Calculated properties

Task: estimate the r2SCAN meta-GGA result for Ir6Zn5Ge (Cmmm).
Answer: 4p orbital population per Ge atom (occupied states) 2.9 and occupied Ge 4p band center relative to the Fermi level -5.17 eV